Simulation summary

| Compound | Space group | Case | Functional | Result |
|---|---|---|---|---|
| Ti3Sn | No. 221 | - | PBEsol+DMFT | long-time d-shell moment in the paramagnet (maximum over sites) 0.365 μ_B; maximum equal-time d-shell moment 1.699 μ_B |
| Mo2S2SeTe | No. 6 | sheet, thickness of 2 layers | rVV10 | conduction-band effective mass 0.62 m₀ |